cubic germanium oxide [Fm-3m] by DFT-r2SCAN (remark: doubtful: it includes the strain energy of another functional's geometry) -> total-energy difference E − E_P3221 682.4 meV/atom
fluorite-type SiO2 [Fm-3m] by DFT-PBEsol -> total-energy difference E − E_P3221 943.3 meV/atom
monoclinic sulphur [C2/m] by DFT-PBE (remark: doubtful: it includes the strain energy of another functional's geometry) -> total-energy difference E − E_P3221 459.0 meV/atom
hexagonal mercuric sulfide [P6_3/mmc] by PET-OMat-S (machine-learned potential) (remark: doubtful: it includes the strain energy of another functional's geometry) -> total-energy difference E − E_P3221 248.6 meV/atom